Computed values

r2SCAN+U predicts that triclinic Ca16Cr15MoO48 in #2 (remark: the magnetic order is undecided) has a net moment of 0.1 μB per atom.
r²SCAN gives trigonal PrTiSbO6 in #149 (remark: 4f moments left out) a net moment of 0.0 μB per atom.
r²SCAN gives rhombohedral KDyTe2 in #166 (remark: 4f moments left out) a net moment of 0.0 μB per atom.
r²SCAN predicts that monoclinic Y4In2O9 in #14 has a net moment of 0.0 μB per atom.
r²SCAN predicts that YRe2SiC in Cmcm has a net moment of 0.0 μB per atom.
HSE gives monoclinic Mg2MnNb2O8 in #15 a net moment of 0.0 μB per atom.
r2SCAN+rVV10 gives tetragonal Zn2SiSe4 in #121 a net moment of 0.0 μB per atom.
r2SCAN+rVV10 predicts that monoclinic NbNi2Se3 in #11 has a net moment of 0.0 μB per atom.
OFR2 predicts that cubic Laves phase CaNi2 has a net moment of 0.0 μB per atom.
r²SCAN gives Bi3AsSe3 in R3m a net moment of 0.0 μB per atom.
HSE gives orthorhombic CaTi2SnO6 in #31 a net moment of 0.0 μB per atom.
r2SCAN+rVV10 predicts that monoclinic C6H4SBr2 in #14 has a net moment of 0.0 μB per atom.